Compound; System; Functional; Remark; Result
Si52N56H16 model of Si-rich a-SiN:H with 13% hydrogen content; one Ar atom, at one cell's bottleneck, in a ring of 6 Si and 4 N atoms, centred 1.04 Å from the nearest atom of the undisturbed glass, closest contact Ar to Si 2.35 Å; r²SCAN on r²SCAN+rVV10 geometries; "not checked against measurements; the glass is a bond-switching model; bonds of the glass change"; "ETS − E_gas for permeation (TS: highest point of the easiest path through the glass, gas: free-gas reference state) 7.69 eV; Ea for diffusion (highest transition state on the easiest route through the glass vs. the most stable site) 7.62 eV"
LaAlO3 in non-crystalline form; one H2 molecule, at one cell's bottleneck, in a ring of 1 Al, 3 La and 4 O atoms, centred 1.83 Å from the nearest atom of the undisturbed glass, closest contact H to O 1.89 Å; r²SCAN on r²SCAN+rVV10 geometries; "not checked against measurements; a learned potential made the glass; for the intact gas, which may also react with the glass; a lower path may be missing"; ETS − E_gas for permeation (TS: highest point of the easiest path through the glass, gas: free-gas reference state) 1.46 eV